Simulation summary

When a substitutional tungsten impurity at the titanium site in antiferrodistortive STO (1 in 8) is calculated with vdW-DF3-opt2, the substitutional energy is 3.57 eV.
We ran PBEsol on La2AsTe (space group P4/mmm) and found that its V/N is 30.6 Å^3/atom.